r²SCAN+rVV10 predicts that a gain peak (mostly the bend of OH bonded to Hf and Si) in the infrared difference spectrum (after less before, reacting groups only, field normal to the surface, 20 cm-1 line width) of the step O-H* + HfCl4 → O-HfCl3* + HCl on low-cristobalite SiO2(101) (single-silanol coverage: 4.9 nm⁻²) (1.6 nm² cell) (remark: such values missed their lab check in r2SCAN+rVV10; the product may have lower forms) has a harmonic wavenumber of 1136 cm^-1. DFT-PBEsol predicts that the band of the wag of BH2 bonded to Ge and Si (one mode per cell) at the reacting site after the step B2H6(g) → BH3* + BH3(g) (at the two atoms of one dimer (bare Si and bare Ge)) on otherwise H-covered Si(001)-2×1 (2.4 nm² cell) (remark: the product may have lower forms) has a harmonic wavenumber of 752 cm^-1. RPBE at r²SCAN's lattice gives a C interstitial in beta-N4Si3 (P63/m, no. 176) (charge +3, Cs symmetry, local vibrational mode: the highest of 3) a harmonic wavenumber of 1210 cm^-1. DFT-PBEsol predicts that the band of the skeletal bend at C bonded to C and two O (mixed with the skeletal bend at Hf bonded to seven O; symmetric C-F stretch of CF bonded to C and two F; the higher in wavenumber of 2 such; one mode per cell) at the reacting site after the step OH* + CF3COOH → O2CCF3* + H2O on hydroxylated (-111)-oriented monoclinic HfO2 surface with 2.3 × 10¹⁴ terminal and 2.3 × 10¹⁴ bridging OH per cm² (1.3 nm² cell) (remark: such values missed their lab check in r2SCAN+rVV10; the product may have lower forms) has a harmonic wavenumber of 833 cm^-1.